Within HSE06, TlAsF4 [P21/m] is found to have a volume of 22 Å³/atom.

intermetallic La5CuBi3 [P63/mcm] was studied in r2SCAN+rVV10, where its volume equals 31 Å³/atom.